{"compound": "free-standing α-Al2O3(10-10) slab (corundum, R-3c) with 8 cation layers", "system": "clean 2×1 slab cell, 1 Y replacing Al per 123 Å² cell, dopants one cation layer below the surface, indices w.r.t. the 4.8 × 4.8 × 13.0 Å cell", "method": "r²SCAN+rVV10", "remark": "not checked against measurements", "mean bond-vector displacement upon doping in cation plane 1 from the face nearest the dopants [Å]": 0.31, "mean bond-vector displacement upon doping in cation plane 2 from the face nearest the dopants [Å]": 0.31, "mean bond-vector displacement upon doping in cation plane 3 from the face nearest the dopants [Å]": 0.11, "mean bond-vector displacement upon doping in cation plane 4 from the face nearest the dopants [Å]": 0.05, "mean bond-vector displacement upon doping in cation plane 5 from the face nearest the dopants [Å]": 0.03, "mean bond-vector displacement upon doping in cation plane 6 from the face nearest the dopants [Å]": 0.01}
{"compound": "free-standing (001) slab of monoclinic (P21/c) Hf0.5Zr0.5O2 with 6 cation layers", "system": "Hf and Zr in alternate planes, 2×1 cell, bare, doped with 1 Y for Hf and 1 interstitial H per 53 Å² cell, dopants in the outermost cation layer at the face with the lower vacuum level before doping", "method": "r²SCAN+rVV10", "remark": "not checked against measurements", "mean doping-induced bond-vector change in cation layer 1 from the face with the higher pre-doping vacuum level [Å]": 0.01, "mean doping-induced bond-vector change in cation layer 2 from the face with the higher pre-doping vacuum level [Å]": 0.01, "mean doping-induced bond-vector change in cation layer 3 from the face with the higher pre-doping vacuum level [Å]": 0.02, "mean doping-induced bond-vector change in cation layer 4 from the face with the higher pre-doping vacuum level [Å]": 0.06, "mean doping-induced bond-vector change in cation layer 5 from the face with the higher pre-doping vacuum level [Å]": 0.18, "mean doping-induced bond-vector change in cation layer 6 from the face with the higher pre-doping vacuum level [Å]": 0.58}
{"compound": "β-Ga2O3(100) slab in vacuum (6 cation layers, bulk space group C2/m)", "system": "Miller indices for a 12.2 × 3.0 × 5.8 Å cell, 2×1 supercell, unpassivated, 1 Sc_Ga per 35 Å² cell, dopants in the central layers", "method": "r²SCAN+rVV10", "remark": "not checked against measurements", "average change in bond vectors upon doping, cation layer 1 counted inward from the surface, mean over both sides [Å]": 0.01, "average change in bond vectors upon doping, cation layer 2 counted inward from the surface, mean over both sides [Å]": 0.02, "average change in bond vectors upon doping, cation layer 3 counted inward from the surface, mean over both sides [Å]": 0.05}
{"compound": "free-standing (001) slab of monoclinic (P21/c) HfO2 with 6 cation layers", "system": "2×1 cell, bare, La–F codoped (1 La for Hf, 1 F for O) per 53 Å² cell, dopants in the middle layers", "method": "r²SCAN+rVV10", "remark": "not checked against measurements", "average change in bond vectors upon doping, cation layer 1 counted inward from the surface, mean over both sides [Å]": 0.06, "average change in bond vectors upon doping, cation layer 2 counted inward from the surface, mean over both sides [Å]": 0.10, "average change in bond vectors upon doping, cation layer 3 counted inward from the surface, mean over both sides [Å]": 0.15}
{"compound": "a free-standing (101) film of 6 cation layers cut from tetragonal (P42/nmc) ZrO2", "system": "indexed on a 3.6 × 3.6 × 5.2 Å cell, bare, doped with 1 La for Zr and 1 F for O per 45 Å² cell, dopants in the second cation layer", "method": "r²SCAN+rVV10", "remark": "not checked against measurements", "mean bond-vector displacement upon doping in cation plane 1 from the face nearest the dopants [Å]": 0.58, "mean bond-vector displacement upon doping in cation plane 2 from the face nearest the dopants [Å]": 0.42, "mean bond-vector displacement upon doping in cation plane 3 from the face nearest the dopants [Å]": 0.10, "mean bond-vector displacement upon doping in cation plane 4 from the face nearest the dopants [Å]": 0.03, "mean bond-vector displacement upon doping in cation plane 5 from the face nearest the dopants [Å]": 0.02, "mean bond-vector displacement upon doping in cation plane 6 from the face nearest the dopants [Å]": 0.04}